DFT results

* Ga-1212 (Sr2YCu2GaO7), (611) surface: r²SCAN (remark: may be polar) surface energy per unit area 1.1 J/m2
* Fe2AuGaTe4 [I-42m, #121], (111) surface: r²SCAN+rVV10 surface energy per unit area 0.4 J/m2
* Zr2Ti2C3 [C2/m], (31-1) surface: r²SCAN surface energy per unit area 1.9 J/m2
* Ti5Co [Cmcm, #63], (201) surface, no spin: r²SCAN surface energy per unit area 2.0 J/m2
* Sr6BiAl(BO3)6 [R-3, #148], (10-11) surface: r²SCAN surface energy per unit area 1.1 J/m2
* PrAsTe [Pnma, #62], (210) surface: r²SCAN surface energy per unit area 0.7 J/m2
* Ca5P3H [P63/mcm], (10-12) surface: r²SCAN+rVV10 surface energy per unit area 0.9 J/m2
* CaAl2Sb2O7 [R32, #155], (11-20) surface: r²SCAN surface energy per unit area 0.7 J/m2
* AgMg2AlSe4 [Pmn21], (120) surface: r²SCAN surface energy per unit area 0.4 J/m2
* Ca2PbSiN4 [I-42m, #121], (213) surface: r²SCAN surface energy per unit area 0.9 J/m2
* BaCd2O3 [Pmmn, #59], (100) surface: r²SCAN+rVV10 surface energy per unit area 0.9 J/m2
* Ruddlesden–Popper Sr3Ti2O7, (110) surface: r²SCAN+U+rVV10 surface energy per unit area 1.3 J/m2
* Cu2InGaTe4 [I-4, #82], (110) surface: r²SCAN+rVV10 surface energy per unit area 0.5 J/m2
* Zr2ON2 [C2/m, #12], (40-1) surface: r²SCAN surface energy per unit area 1.4 J/m2
* BaMgCrF7 [P2_1/c, #14], (10-2) surface: r²SCAN+U surface energy per unit area 0.6 J/m2
* ZnInAlO4 [Cmcm, #63], (110) surface: r²SCAN surface energy per unit area 1.2 J/m2